Lu4Hf3O12 (P-1), (1 0 0) surface, 12.0-Å-thick slab
functional: HSE06
surface formation energy: 1.43 J/m^2

RhPt3Pd3 (R-3), neutral Pd vacancy, 28-site supercell
functional: r2SCAN
mean density of states in a window of roughly ±0.4 eV centred on E_F: 1.496 states/eV per atom